When GdScGe2O7 (space group C2) is calculated with r2SCAN shifted to the HSE06 gap, the n at 589 nm along the indicatrix axis 9° from the crystallographic c axis is 1.82, the b-axis refractive index at 589 nm is 1.85 and the n (λ = 589 nm, E nearly ⊥ bc) is 1.87. We ran r2SCAN+rVV10 shifted to the HSE06 gap on CsRuHBr6 (space group P-1) and found that its refractive index at 589 nm in a direction 33° from the b axis is 2.90, its n (λ = 589 nm, E nearly ⊥ bc) is 2.28 and its n at 589 nm along the indicatrix axis 38° from the crystallographic c axis is 3.60. We ran r2SCAN+U shifted to the HSE06 gap on FeO (space group C2/c) and found that its real part of the refractive index at 589 nm with the electric field 9° off the a axis is 2.22, its b-axis refractive index at 589 nm is 2.27 and its n(589 nm) nearly ⊥ ab is 2.29. As measured, FeO (Fm-3m) has a refractive index of 2.32 (at 589 nm, approximate value). We ran r2SCAN shifted to the HSE06 gap on Na2CuAlP2 (space group Ibam) and found that its refractive index at 589 nm for light polarized along a is 3.15, its b-axis refractive index at 589 nm is 3.00 and its refractive index at 589 nm for light polarized along c is 3.34.